DFT results

Calculations on Cu6NiGe (#187) with DFT-HSE06 (remark: doubtful: it includes the strain energy of another functional's geometry) yield a heat of formation of 0.02 eV atom⁻¹.

With DFT-HSE06, we obtain for Ga2AlAs3 (Cmc21) (Cmc21 order with 56% unlike pairs) a heat of formation of -0.52 eV atom⁻¹.

Calculations on LuSbO4 (P21/c) with WC (remark: doubtful: it includes the strain energy of another functional's geometry) yield a heat of formation of -2.43 eV atom⁻¹.

As measured, MnS2 (Pa-3) has a formation enthalpy of -53.5 kcal/mol (298 K). With TM, we obtain for MnS2 (#166) (remark: doubtful: it includes the strain energy of another functional's geometry) a heat of formation of -0.70 eV atom⁻¹.

With DFT-r2SCAN, we obtain for MnNaAgTe2 (#22) (remark: doubtful: it includes the strain energy of another functional's geometry) a heat of formation of -0.58 eV atom⁻¹.

With PET-OMat-S (machine-learned potential), we obtain for Ge5Si4C3 (#6) a heat of formation of 0.39 eV atom⁻¹.

Calculations on NbO3 (#11) with MACE-MPA-0 (machine-learned potential) (remark: doubtful: it includes the strain energy of another functional's geometry) yield a heat of formation of -1.90 eV atom⁻¹.

With HSE06+D3(BJ), we obtain for Pt4SnS7Se3 (#156) (remark: doubtful: it includes the strain energy of another functional's geometry) a heat of formation of -0.48 eV atom⁻¹.

With DFT-r2SCAN, we obtain for CuZn3Ir4V4 (#107) a heat of formation of -0.43 eV atom⁻¹.

Calculations on Al4Rh5Ti3 (#25) with DFT-PBEsol yield a heat of formation of -0.77 eV atom⁻¹.

With OFR2, we obtain for SnAuAs (#5) a heat of formation of -0.09 eV atom⁻¹.

Calculations on Au2Ba3P4 (#12) with DFT-PBEsol yield a heat of formation of -0.87 eV atom⁻¹.

Calculations on Ta2Li2Se3S (#156) with DFT (LDA) (remark: doubtful: it includes the strain energy of another functional's geometry) yield a heat of formation of -1.19 eV atom⁻¹.

Calculations on CrFe2ZnO6 (#146) with DFT-PBEsol yield a heat of formation of -1.51 eV atom⁻¹.

Calculations on CuI2 (C2/m) with PET-OMat-S (machine-learned potential) (remark: doubtful: it includes the strain energy of another functional's geometry) yield a heat of formation of -0.23 eV atom⁻¹.

Calculations on Sr2YO3F (P4/nmm) with DFT-HSE06 yield a heat of formation of -3.31 eV atom⁻¹.

With DFT-r2SCAN, we obtain for Bi2HfSb (#36) a heat of formation of -0.14 eV atom⁻¹.

With DFT-HSE06, we obtain for Ta3Hf2V3C8 (#10) (remark: doubtful: it includes the strain energy of another functional's geometry) a heat of formation of -0.71 eV atom⁻¹.

With SevenNet-0 (machine-learned potential), we obtain for B6PBi3Sb2 (#156) a heat of formation of 0.53 eV atom⁻¹.

Calculations on Al5Cu4Ir (#123) with DFT-HSE06 yield a heat of formation of -0.36 eV atom⁻¹.

With TPSS, we obtain for Au2Cs4PSb (#38) a heat of formation of -0.45 eV atom⁻¹.

With DFT (LDA), we obtain for MgSnZnSe3 (P3m1) (remark: doubtful: it includes the strain energy of another functional's geometry) a heat of formation of -0.66 eV atom⁻¹.

Calculations on Si5C (#69) with SG4 (remark: doubtful: it includes the strain energy of another functional's geometry) yield a heat of formation of 0.47 eV atom⁻¹.

With DFT-HSE06, we obtain for Ga3NBi2 (#123) a heat of formation of 0.64 eV atom⁻¹.

Calculations on Hg3MgS4 (#160) with AM05 yield a heat of formation of -0.43 eV atom⁻¹.

Calculations on Cs2PdZnBr6 (I4/mmm) with DFT-r2SCAN yield a heat of formation of -1.37 eV atom⁻¹.

With MACE-MPA-0 (machine-learned potential), we obtain for In7NAs3Sb3 (R3m) a heat of formation of -0.01 eV atom⁻¹.

Calculations on Ga2Pt4CdMg (#65) with vdW-DF2 yield a heat of formation of -0.47 eV atom⁻¹.

With SCAN, we obtain for PbMgKCs (#40) a heat of formation of -0.25 eV atom⁻¹.

Calculations on Nb3S5Se (#156) with r²SCAN+D3(BJ) yield a heat of formation of -1.22 eV atom⁻¹.

With DFT-HSE06, we obtain for VRu2O6 (#65) (remark: doubtful: it includes the strain energy of another functional's geometry) a heat of formation of -1.43 eV atom⁻¹.

Calculations on Al2RuCo3 (#8) with PET-OMat-S (machine-learned potential) yield a heat of formation of -0.20 eV atom⁻¹.